Calculated properties

LaTa$_3$O$_9$ (Pnma); r²SCAN; hole self-trapping energy: 0.52 eV; depth of the self-trapped hole's level: 1.51 eV
Zr$_2$VAl$_3$ (110) (Cmcm); r²SCAN; surface energy: 1.82 J/m2